Calculations on a two-dimensional crystal of GaSe (gallium(II) selenide) (uniaxial strain εxx = -1%, x ∥ shortest lattice vector) with PBE yield a mean distance to the nearest neighbour of 2.479 Å, a height between the outermost atoms of 4.833 Å, a shortest distance from Ga to its first shell of neighbours of 2.469 Å, a longest distance from Ga to its first shell of neighbours of 2.497 Å and a transverse strain in the plane of 0.227 %. Calculations on Sc₂Ru₂GeSi (Pmn2₁) with LAK (remark: doubtful: it includes the strain energy of another functional's geometry) yield a formation energy of -0.82 eV per atom. Calculations on a two-dimensional crystal of Bi₃SbSe₆ with HSE06+D3(BJ) (remark: doubtful) yield an electron affinity of 4.80 eV. Calculations on NbCrN₂ (Pmm2) (+2.4% uniaxial deformation along [001], cell otherwise fixed) with r2SCAN yield a density of states within about 0.2 eV of the Fermi level of 0.486 states/eV per atom and a mean Fermi velocity of 2.569 10⁵ m/s. With r2SCAN0, we obtain for B₃P₂Sb (Imm2) a calculated smallest direct gap of 2.276 eV. With PBE, we obtain for Hf₃P₂S₃ (P6̄2m) (biaxial ε∥ = -3%, (0001) plane) a lattice constant a of 6.893 Å, a lattice constant c of 3.625 Å, a density of 7.723 g/cm³, a mean distance to the nearest neighbour of 2.513 Å, a shortest distance from Hf to its first shell of neighbours of 2.427 Å and a longest distance from Hf to its first shell of neighbours of 2.772 Å. Calculations on Cd₄SSe₂Te (Cm) (-3% [010] uniaxial strain) with PET-MAD-S 1.6 (machine-learned potential) yield an energy relative to the unstrained cell of 3.649 meV/atom and a uniaxial stress, positive in tension of -1.324 GPa. With PBE, we obtain for Ca₂HgB₂O₆ (R3̄m) a formation energy of -2.22 eV per atom. Calculations on Na₂TaNbO₆ (P4/mmm) (+2.4% [110] uniaxial strain) with LDA yield a lattice constant a of 3.937 Å, a lattice constant c of 7.818 Å, a density of 5.703 g/cm³, a mean distance to the nearest neighbour of 2.115 Å, a shortest distance from O to its first shell of neighbours of 1.953 Å and a longest distance from O to its first shell of neighbours of 1.968 Å. Calculations on CuBiAsCl (P3m1) with revPBE+D3 (remark: doubtful: it includes the strain energy of another functional's geometry) yield a formation energy of -0.17 eV per atom. Calculations on CuFeV₂O₇ (C2) with PBEsol yield a calculated band gap of 0.00 eV. With r2SCAN, we obtain for Ti₂Nb₃C₂N₃ (R3m) (at p = 6 GPa) a lattice constant a of 3.075 Å, a lattice constant c of 37.76 Å, a density of 7.097 g/cm³, a mean distance to the nearest neighbour of 2.147 Å and a mean distance from the Ti site to its 6 nearest neighbours of 2.138 Å. Calculations on Bi₂InGaO₆ (P6̄m2) with r2SCAN yield a calculated smallest direct gap of 2.317 eV. Calculations on K2RuCl3Br3 (R3m) (+2% biaxial strain in the (0001) plane) with revPBE yield a net magnetic moment of 0.22 μB per atom. With r2SCAN, we obtain for Nb₂Se₅ (I4/mmm) a density of states within about 0.2 eV of the Fermi level of 0.491 states/eV per atom. With PET-OMAD-S (machine-learned potential), we obtain for ordered Ga₀.₅Al₀.₅N (R3m) an elastic constant C44 of 92.81 GPa, a Poisson's ratio (Hill average) of 0.260, a Vickers hardness (empirical estimate) of 16.20 GPa, a longitudinal speed of sound in a polycrystal of 8.363 km/s, a transverse speed of sound in a polycrystal of 4.761 km/s and an elastic Debye temperature of 709.8 K.